face-centered cubic Ag(111)/cubic Mg$_{2}$Ge(111) junction
functional: r2SCAN+rVV10
shortest distance across: 2.61 Å
interface dipole: 1.44 eV

fluorite-type PrH$_{2}$(111)/orthorhombic AlGaN$_{2}$(010) [wurtzite (10-10)] junction
functional: r2SCAN+rVV10
shortest distance across: 1.68 Å
interface dipole: -1.42 eV

tetragonal Ta$_{2}$Se(001)/hexagonal GaN(11-20) junction
functional: r2SCAN+rVV10
shortest distance across: 2.98 Å
interface dipole: -0.448 eV

cubic CoAl(110)/tetragonal SmSF(001) junction
functional: r2SCAN+rVV10
shortest distance across: 2.20 Å
interface dipole: -0.0975 eV

tetragonal Ta$_{4}$N$_{5}$(100)/monoclinic BiSe$_{2}$(10-1) junction
functional: r2SCAN+rVV10
shortest distance across: 2.44 Å

hexagonal Ru(0001)/tetragonal Cu$_{2}$HgSiTe$_{4}$(110) junction
functional: r2SCAN+rVV10
shortest distance across: 2.28 Å
interface dipole: 0.406 eV

tetragonal TiAl$_{3}$(112)/orthorhombic Ca$_{2}$Ga$_{2}$O$_{5}$(010) junction
functional: r2SCAN+rVV10
shortest distance across: 1.85 Å
interface dipole: 0.681 eV

hexagonal Mo$_{2}$GaC(0001)/trigonal SrMg$_{2}$Sb$_{2}$(0001) junction
functional: r2SCAN+rVV10
shortest distance across: 2.67 Å
interface dipole: 1.88 eV